Simulation summary

| compound | case | theory | remark | ¹⁷O quadrupolar coupling constant C_Q [MHz] |
|---|---|---|---|---|
| low-density a-InGaZnO4 (ρ = 5.24 g/cm³) | O atom (bonded to 1 In, 1 Ga and 1 Zn; to 1 In and 2 Ga without the defect; 1.82 Å from the defect) at an O vacancy (charge +2; the missing O was bonded to 1 Ga and 2 Zn; nearest metals Zn at 1.9 Å, Zn at 2.0 Å, Ga at 2.2 Å, Zn at 3.3 Å and Ga at 3.5 Å) | LAK on r2SCAN geometries | such values missed their lab check; a learned potential made the glass | 3.93 |